Compound	Space group	System	Theory	Remark	Result
monoclinic As2Se3	-	substitutional C impurity at the Se site, on the 4e site with 2 As neighbours at a mean 2.41 Å	hybrid DFT (HSE06)	a lower state may be missing; a charge may not be stable	(0/2+) charge transition level above the VBM 0.23 eV; (0/2+) charge transition level below the CBM 1.81 eV
excess K atom in non-crystalline HfO2	-	charge +1, Fermi level at mid-gap, mean over cells' lowest sites	DFT (r2SCAN)	not checked against measurements; a learned potential made the glass; the glass settled further in some cells	insertion energy relative to bulk K -1.57 eV; dissolution energy with respect to a free K atom -2.42 eV
one Bi interstitial in porous carbon-doped oxide (SiCOH) with a methyl-to-Si ratio of 2/3	-	charge 0, mean over cells	DFT (r2SCAN)	the glass is a bond-switching model	Bader charge on the bismuth (Bi) atom before migration 0.07 e; total magnetic moment in the initial state of migration 3 μB; closest-atom distance from Bi at the starting site for migration 3.41 Å; deformation energy of the glass, initial site of the hop 0.00 eV
NiCl2 adsorbate on the Ni/Si-terminated NiSi(111) slab with a pre-existing Si adlayer of 2.6 atoms nm⁻²	-	1.16 nm² cell	rev-vdW-DF2	this method missed its lab check on clean surfaces; it may split as it lands	binding energy to the surface (negative if bound) -3.63 eV; change in adsorption energy relative to the clean surface (positive = weaker binding) 0.51 eV
wurtzite AlN	-	Al vacancy defect complexed with a substitutional Y impurity at the Al site, charge -1, spin 1, about Cs symmetry, nucleus: Y with 5 N at 2.10 to 2.59 Å, part of the defect, 4.19 Å from the atom with the most spin	DD-PBE0 on HSE06 geometries	-	atomic spin population (Voronoi partitioning) 0.005 electrons
clean Si(001)-2×1	-	band of the wag of SiH2 bonded to C and Ge (mixed with the rock of CH3 bonded to Si; Si-C stretch of CH3 bonded to Si; one mode per cell) at the reacting site after the step SiH3CH3(g) → SiH2CH3* + H* (at neighbouring atoms of two dimers in one row (bare Ge and bare Ge)), 2.4 nm² cell	r2SCAN+rVV10	not checked against measurements; the product may have lower forms	IR intensity per cell with the field normal to the surface 4.9 km/mol
o-HfO2	No. 29	substitutional F impurity at the O site complexed with a substitutional C impurity at the O site, charge 0, spin 1/2, on the O site with 3 Hf at a mean 2.10 Å and the O site with 4 Hf at a mean 2.18 Å, about C1 symmetry, nucleus: Hf with 6 O at 2.07 to 2.30 Å and 1 C at 2.23 Å, 2.23 Å from the atom with the most spin	DD-PBE0 on HSE06 geometries	this charge is never the stable one; the electron may be partly the host's own; the isotropic part lacks core polarization	¹⁷⁷Hf Fermi contact hyperfine interaction 87.5 MHz; axial part (A∥ − A_iso)/2 of the ¹⁷⁷Hf hyperfine tensor 13.1 MHz
α-Al2O3(0001) chlorinated to 5.1 terminal Cl and 5.1 bridging OH per nm²	-	adsorbed product of the step O-H* + Zr(NMe2)4 → O-Zr(NMe2)3* + HNMe2, coverage 0.73 per nm²	r2SCAN on r2SCAN+rVV10 geometries	the product may have lower forms	adsorption-induced vacuum level shift ΔE_vac (relative to the surface without adsorbate) -1.86 eV
amorphous indium gallium zinc oxide with an atomic ratio of In:Ga:Zn = 4:1:1	-	O atom (bonded to 2 In and 1 Ga; 3.13 Å from the defect) at an O vacancy holding one H (charge -1; as H on metal; the missing O was bonded to 4 In; nearest metals In at 1.8 Å, In at 2.1 Å, In at 2.5 Å, In at 2.5 Å and Ga at 3.4 Å)	LAK on r2SCAN geometries	such values missed their lab check; a learned potential made the glass; it may ionize in a larger cell; metals trap two of the electrons, and in HSE06 such forms are almost never as stable as charge +1	C_Q(¹⁷O) 4.58 MHz
C on O's site with added H near the interface of amorphous SiO2 on amorphous InGaZnO4	-	2.5 Å into the amorphous InGaZnO4 from interface 2	HISS	one site in one model; includes a wider rearrangement of the stack; an unsure charge correction; not checked against measurements	E_bind of H (isolated-atom reference, positive = stable against loss of the atom), same charge +4 with and without the atom 1.56 eV; E_bind of H (isolated-atom reference, positive = stable against loss of the atom), same charge +2 with and without the atom 2.68 eV
bare monoclinic ZrO2(-111)	-	C atom (bonded to 2 O, and to O and Zr of the surface) of intact adsorbed CO2, coverage 0.75 per nm²	r2SCAN ΔSCF on r2SCAN+rVV10 geometries	not checked against measurements; less sure, as electrons probably drifted into a level that the hole pulls down	C 1s binding energy shift relative to C bonded to 2 O in gas-phase CO2 -3.08 eV; final-state relaxation contribution to the C 1s chemical shift from carbon bonded to 2 oxygen atoms in the free CO2 molecule -2.99 eV
O3 adsorbed on a (211) iridium surface already carrying 1.6 ethylcyclopentadienyl ligands per square nanometer	-	1.82 nm² cell	r2SCAN+rVV10//rev-vdW-DF2	the same calculation in rev-vdW-DF2 missed its lab check on clean surfaces; includes a transfer of charge that depends on the cell, and is probably overstated; an adsorbed state may be short-lived; only a state on top of the layer, and a chemisorbed one may have been missed; it may split as it lands	binding energy to the surface (negative if bound) -0.96 eV
the aqueous cleavage of the Sn-O bond of Sn(OH)3-OSn(OH)3 (a cluster model of SnO2) by F⁻	-	6 further explicit waters, etchant at 1 mol/L, an alternative to the lowest path found, a path on which the metal first binds the new group	LC-ωPBE-D3(BJ)/SMD//B3LYP-D4	this method missed its lab check; rough, as a constrained structure stands in for a saddle; the metal has fewer neighbors than in many solids, so may react far more easily than its film; the metal may hold too few waters; ωB97M-V's barriers on metals are below measured ones; forms with a further bridge, which can be much lower, were left out	overall free-energy barrier ΔG‡ (25 °C, largest climb from the reactants or any earlier minimum) 53.1 kJ/mol
gaseous ZrCl4(NCMe)	-	name: (acetonitrile)tetrachlorozirconium	CCSD(T)//ωB97X-D3(BJ)	not checked against measurements	ionisation energy (vertical) 10.85 eV; adiabatic ionisation potential (AIP) 9.76 eV; EA_v 0.62 eV; VDE (rearranged anion) 3.27 eV
Cl added to a regular As-As bond near the interface of Al2O3 on the As-terminated (001) face of In0.5Ga0.5As	-	1.2 Å into the In0.5Ga0.5As from interface 1, the upper As-terminated (001) face of In0.5Ga0.5As against Al2O3	hybrid DFT (HSE06)	one site in one model; this method missed its lab check	isotropic 75As hyperfine splitting constant of the atom bearing the most spin density, in the +2 charge state 92.6 MHz
Si dangling bond (backed by two O and one Si) with As in place of the Si near the interface of SiO2 on Si0.75Ge0.25(110) strained to Si	-	1.4 Å into the amorphous SiO2 from interface 1	hybrid DFT (HSE06)	one site in one model	total spin magnetic moment (q = 0) 0.00 μB; shortest interatomic distance from the As atom to a bonded neighbour, O, charge state 0 1.767 Å; net atomic charge on the As atom from IAO population analysis, charge state 0 0.94 e